{"formula": "hydroxylated α-Al2O3(0001) (15.3 bridging OH/nm²)", "case": "band of the skeletal bend at CH bonded to two C (mixed with the skeletal bend at C bonded to two C and Si; the 4th highest in wavenumber of 4 such; one mode per cell) at the reacting site after the step O-H* + SiPh(OMe)3 → O-SiPh(OMe)2* + MeOH, lateral cell size 1.4 nm²", "xc": "PBEsol", "remark": "not checked against measurements; the product may have lower forms", "IR band intensity per simulation cell (electric field along the surface normal) [km/mol]": 0.1}
{"formula": "a-SiO2 with 4.1 surface OH sites per nm²", "case": "band of the bend of OH bonded to Si (the highest in wavenumber of 3 such; one mode per cell) at the reacting site before the step O-H* + SiMe3(NEt2) → O-SiMe2(NEt2)* + CH4, lateral cell size 1.5 nm²", "xc": "r2SCAN+rVV10", "remark": "not checked against measurements; one small patch, and a learned potential made the glass", "IR band intensity per simulation cell (electric field along the surface normal) [km/mol]": 29}